First-principles data

Crystal  System  Theory  Remark  Result
H-terminated Si(110) (apart from the reaction site)  gain peak (mostly the Ge-H stretch of GeH bonded to Ge and two Si) in the infrared difference spectrum (after less before, reacting groups only, field normal to the surface, 20 cm-1 line width) of the step SiH2Cl2(g) → SiHCl2* + H* (at two bonded surface atoms (bare Ge and bare Ge)), slab model with a cell area of 1.3 nm²  r2SCAN+rVV10  the product may have lower forms  ν̃_harm 2072 cm^-1
α-cristobalite SiO₂(101) with a single-silanol density of 4.9 nm⁻²  band of the Hf-O stretch of O bonded to C and Hf (2 modes per cell) at the reacting site after the step O-H* + Hf(OMe)4 → O-Hf(OMe)3* + MeOH, slab model with a cell area of 1.6 nm²  GGA-PBEsol  such values missed their lab check in r2SCAN+rVV10; the product may have lower forms; less sure, as it couples to atoms that were held  intensity-weighted mean harmonic frequency 475 cm^-1